Computed values

Within r2SCAN, hexagonal Co2 Nb9 S6 (P$\bar{6}$2m, No. 189) is found to have a Fermi-level density of states of 0.35 per eV per atom.
Within r2SCAN, cubic Ga2 La1 Y1 (Fm$\bar{3}$m, No. 225) is found to have a Fermi-level density of states of 0.42 per eV per atom.
orthorhombic Al2 Ga9 Mg3 (Immm, No. 71) was studied in r2SCAN, where its Fermi-level density of states equals 0.30 per eV per atom.
Within r2SCAN, hexagonal Al1 Hf1 Pt1 (P$\bar{6}$2c, No. 190) is found to have a Fermi-level density of states of 0.56 per eV per atom.
rhombohedral Au4 Cu1 Sr1 Zn2 (R$\bar{3}$m, No. 166) was studied in r2SCAN, where its Fermi-level density of states equals 0.32 per eV per atom.
Within r2SCAN, rhombohedral B2 Ca1 Pd6 Pt1 Sr2 (R$\bar{3}$m, No. 166) is found to have a Fermi-level density of states of 0.17 per eV per atom.
Within r2SCAN, TiCo2Pd (P4/mmm) is found to have a Fermi-level density of states of 0.48 per eV per atom.
Within r2SCAN, La2RuRh4B4 (Fmmm) is found to have a Fermi-level density of states of 0.15 per eV per atom.
orthorhombic Ca2 Ir1 Ni1 Sb2 (Ibam, No. 72) was studied in r2SCAN, where its Fermi-level density of states equals 0.43 per eV per atom.
Within r2SCAN, tetragonal Rh2 Sc1 Si2 (I4/mmm, No. 139) is found to have a Fermi-level density of states of 0.41 per eV per atom.
Within r2SCAN, orthorhombic Mg2 Pt4 Si3 (Cmce, No. 64) is found to have a Fermi-level density of states of 0.32 per eV per atom.
monoclinic As1 V1 Zr1 (P2$_1$/m, No. 11) was studied in r2SCAN, where its Fermi-level density of states equals 0.23 per eV per atom.
Within r2SCAN, orthorhombic Pd4 Y2 Zn5 (Fmmm, No. 69) is found to have a Fermi-level density of states of 0.48 per eV per atom.
tetragonal Au1 Mn1 Pd2 (P4/mmm, No. 123) was studied in r2SCAN, where its Fermi-level density of states equals 0.31 per eV per atom.
Within r2SCAN, trigonal Hf3 Mo2 Pt1 (P$\bar{3}$m1, No. 164) is found to have a Fermi-level density of states of 0.72 per eV per atom.
tetragonal Au7 Cu1 Ga2 Sb2 (I4/mmm, No. 139) was studied in r2SCAN, where its Fermi-level density of states equals 0.35 per eV per atom.
Mn2Co5SiB2 (P4/mbm) was studied in r2SCAN, where its Fermi-level density of states equals 0.41 per eV per atom.
tetragonal Ga4 Pt3 Rh1 Sr2 (P$\bar{4}$m2, No. 115) was studied in r2SCAN, where its Fermi-level density of states equals 0.38 per eV per atom.
tetragonal Hf1 Rh1 Ti1 (P4/nmm, No. 129) was studied in r2SCAN, where its Fermi-level density of states equals 0.54 per eV per atom.
Within r2SCAN, hexagonal Bi1 Ir1 Y1 (P$\bar{6}$2m, No. 189) is found to have a Fermi-level density of states of 0.53 per eV per atom.
AgAuGa (P-6m2) was studied in r2SCAN, where its Fermi-level density of states equals 0.30 per eV per atom.
Within r2SCAN, orthorhombic Mg2 Pd8 Se1 (Immm, No. 71) is found to have a Fermi-level density of states of 0.33 per eV per atom.
Within r2SCAN, orthorhombic Ba3 Zn8 (Immm, No. 71) is found to have a Fermi-level density of states of 0.69 per eV per atom.
orthorhombic In1 Ni9 Y2 (Cmmm, No. 65) was studied in r2SCAN, where its Fermi-level density of states equals 0.72 per eV per atom.
Within r2SCAN, KSbO3-type La$_3$Ir$_3$O$_{11}$ is found to have a Fermi-level density of states of 0.24 per eV per atom.
Within r2SCAN, Sr2MgAg3Al4 (P-4m2) is found to have a Fermi-level density of states of 0.51 per eV per atom.
trigonal Bi1 S2 Y3 (P$\bar{3}$m1, No. 164) was studied in r2SCAN, where its Fermi-level density of states equals 0.35 per eV per atom.
Within r2SCAN, tetragonal B2 Ru5 Sn1 Ta2 (P4/mbm, No. 127) is found to have a Fermi-level density of states of 0.29 per eV per atom.
rhombohedral Bi1 Sb3 Te4 Y8 (R$\bar{3}$m, No. 166) was studied in r²SCAN+rVV10, where its Fermi-level density of states equals 0.38 per eV per atom.
Within r2SCAN, monoclinic Ce1 Ru1 Sn1 (C2/m, No. 12) is found to have a Fermi-level density of states of 0.60 per eV per atom.
Within r2SCAN, cubic Ga1 Li1 Rh2 (Fm$\bar{3}$m, No. 225) is found to have a Fermi-level density of states of 0.52 per eV per atom.
Within r2SCAN, tetragonal Co1 Fe2 N1 Zn1 (P4/mmm, No. 123) is found to have a Fermi-level density of states of 0.54 per eV per atom.